β-Si3N4 (0001) surface without adsorbates, surface Si atom (bonded to 3 N, and to C of the adsorbate; 0.2 Å below the adsorbate-free surface's top heavy atom; Si-N 1.71 to 1.88 Å, Si-adsorbate C 1.83 Å) beside reacted hexafluorobutadiene (split into C2F3 (on N and Si), C2F2 (on N and Si) and F (on Si)), coverage 0.67 per nm² by PBEsol ΔSCF on r2SCAN+rVV10 geometries (remark: its lab check passed, but had no case like this; the surface is metastable, as it has a lower form; other products may be lower) -> Si 2p3/2 BE (vs. E_vac of the adsorbate-free surface, one-point calibration to experiment) 107.71 eV, Si 2p3/2 CLS relative to the substrate component 0.99 eV
bare Cu(110) surface, Si atom (in ClH2Si; bonded to 2 H and Cl, and to 5 Cu of the surface) of the adsorbed product of the step SiH2Cl2 → SiH2Cl* + Cl*, coverage 0.93 per nm² by r2SCAN ΔSCF on r2SCAN+rVV10 geometries (remark: its lab check passed, but had no case like this; the product may have lower forms) -> Si 2p3/2 binding energy (referenced to the Fermi level, calibrated to one measured line) 100.69 eV
bare NiSi (010) substrate (Pnma axes, b < a, c), Si atom (bonded to 3 H and N, and to 2 Ni of the surface) of intact adsorbed SiH3(NMe2), coverage 0.89 per nm² by r2SCAN ΔSCF on r2SCAN+rVV10 geometries (remark: its lab check passed, but had no case like this; the thin slab distorts; the surface is metastable, as it has a lower form) -> Si 2p3/2 binding energy (referenced to the Fermi level, calibrated to one measured line) 101.04 eV, Si 2p3/2 CLS relative to the substrate component 1.47 eV, Si 2p3/2 CLS in the initial-state approximation, relative to the substrate peak 0.81 eV, final-state contribution to the Si 2p3/2 core-level shift relative to the substrate peak 0.66 eV
(2×1)-reconstructed Si0.5Ge0.5(100) with each dimer atom capped by a single Cl, surface Si atom (bonded to 2 Si and Ge, and to O of the adsorbate; 3.4 Å below the adsorbate-free surface's top heavy atom) beside reacted O2 (split into 2 × O (on Si)), coverage 0.82 per nm² by HSE06 ΔSCF on r2SCAN+rVV10 geometries (remark: one random arrangement of the alloy; other products may be lower) -> Si 2p3/2 BE (vs. E_vac of the adsorbate-free surface, one-point calibration to experiment) 106.12 eV, Si 2p3/2 CLS relative to the substrate component 0.69 eV
Si(100)-(2×1), with one Br on each dimer atom, surface Si atom (bonded to 3 Si, and to C of the adsorbate; 2.0 Å below the adsorbate-free surface's top heavy atom) beside reacted AlMe3 (split into C2H6AlBr (with Br from the slab, with no bond to the surface) and CH3 (on Si)), coverage 0.85 per nm² by HSE06 ΔSCF on r2SCAN+rVV10 geometries (remark: its lab check passed, but had no case like this; other products may be lower) -> Si 2p3/2 BE (vs. E_vac of the adsorbate-free surface, one-point calibration to experiment) 105.00 eV, Si 2p3/2 CLS relative to the substrate component 0.19 eV